DFT results

We ran r2SCAN on Pt4Ba8K (C2/m) and found that its theoretical E_g is 0.0 eV. We ran r2SCAN on CaGeO3 (R-3) and found that its formation enthalpy is -2.5 eV/atom. Experiment gives CaGeO3 (triclinic, P-1) a formation enthalpy of -1285.3 kJ/mol (298 K). We ran r2SCAN on the (110) surface of ScCo3C (Pm-3m) and found that its surface formation energy is 2.5 J/m². We ran r2SCAN on GaSrNaF6 (P212121) and found that its theoretical E_g is 7.1 eV. When CdMgTe2 (P-4m2) is calculated with DD-RSH-CAM with spin-orbit coupling, the theoretical difference between the lowest direct and fundamental band gaps (E_dir − E_g) in DD-RSH-CAM is 0.00 eV. We ran r2SCAN, with independent particles on PtRh4Sr2B4 (Fmmm) and found that its k (film, λ = 365 nm) is 1.89 and its optical constant n of the film at a wavelength of 365 nm is 2.35. When MnZnTeO6 (P-31c) is calculated with r2SCAN+U, the mass per unit volume is 5.92 g cm⁻³ and the energy relative to the most stable decomposition products is -12 meV/atom. We ran r2SCAN on the (301) surface of Fe4Pd5 (I4/mmm) and found that its vacuum work function is 4.7 eV.